First-principles data

## Ho₀.₅Lu₁.₅Ge₂O₇ (No. 92), random solid solution
DFT-r2SCAN results
mean nearest neighbour distances (Lu–O): 2.29 Å
mean nearest neighbour distances (Ho–O): 2.31 Å

## Al0.75Sc0.25B2 (P6/mmm), random alloy
DFT-r2SCAN results
mean nearest neighbour distances (Al–B): 2.41 Å
mean nearest neighbour distances (Sc–B): 2.45 Å

## Fe0.5Rh1.5MnAl (Fm-3m), random alloy
DFT-r2SCAN results
mean nearest neighbour distances (Fe–Mn): 2.57 Å
mean nearest neighbour distances (Fe–Al): 2.60 Å
mean nearest neighbour distances (Rh–Mn): 2.60 Å
mean nearest neighbour distances (Rh–Al): 2.59 Å

## MoS₀.₇₅Se₁.₂₅ (No. 194), random solid solution
r²SCAN+rVV10 results
mean nearest neighbour distances (Mo–Se): 2.53 Å
mean nearest neighbour distances (Mo–S): 2.41 Å

## Sc₀.₇₅V₀.₂₅B₂ (No. 191), random solid solution
DFT-r2SCAN results
mean nearest neighbour distances (V–B): 2.44 Å
mean nearest neighbour distances (Sc–B): 2.48 Å

## Al₀.₆₂₂Ga₀.₃₇₈Sb (No. 216), random solid solution
r²SCAN+rVV10 results
mean nearest neighbour distances (Ga–Sb): 2.65 Å
mean nearest neighbour distances (Al–Sb): 2.66 Å

## Mo₀.₁₁₉W₀.₈₈₁S₂ (No. 194), random solid solution
r²SCAN+rVV10 results
mean nearest neighbour distances (W–S): 2.41 Å
mean nearest neighbour distances (Mo–S): 2.41 Å

## CdTe0.629Se0.371 (F-43m), random alloy
r²SCAN+rVV10 results
mean nearest neighbour distances (Cd–Te): 2.81 Å
mean nearest neighbour distances (Cd–Se): 2.66 Å